Simulation summary

hybrid DFT (HSE06) gives ZrSiO4 in I41/amd a computed band gap of 6.5 eV. When it is measured, the band gap is 6.5 eV (body-centred tetragonal, approximate experimental value).
hybrid DFT (HSE06) gives V3Si2O8 in P2_1/c a computed band gap of 1.7 eV.
DFT (r2SCAN) gives NaNi4H8 in I-4m2 a computed band gap of 0.0 eV.
DFT (r2SCAN) gives CaY2BeO5 in Pna21 a computed band gap of 4.7 eV.
hybrid DFT (HSE06) gives Cd2MnTe3 in I-4m2 a computed band gap of 2.1 eV.
r2SCANh predicts that RbCu2S3 in C2/m has a computed band gap of 1.4 eV.
hybrid DFT (HSE06) predicts that BaGd2O4 in Pnma has a computed band gap of 4.7 eV.
hybrid DFT (HSE06) predicts that Ag3SbS4 in I-42m has a computed band gap of 1.3 eV.
hybrid DFT (HSE06) predicts that La5V2O12 in C2/m has a computed band gap of 1.6 eV.
G0W0 with spin-orbit coupling predicts that P4Se5 in Pna2_1 has a computed band gap of 2.8 eV.
hybrid DFT (HSE06) gives ScGaO3 in C2/m a computed band gap of 5.3 eV.
hybrid DFT (HSE06) gives Sr2CoGe2O7 in P-42_1m a computed band gap of 3.4 eV.
DFT-PBEsol predicts that Nb3Mn3C in Fd-3m has a computed band gap of 0.0 eV.
hybrid DFT (HSE06) predicts that Mg3ZnS4 in Pmn2_1 has a computed band gap of 4.2 eV.
hybrid DFT (HSE06) predicts that Al2CS in R-3m has a computed band gap of 3.4 eV.
hybrid DFT (HSE06) predicts that Ba2InRuO6 in P-3m1 has a computed band gap of 2.6 eV.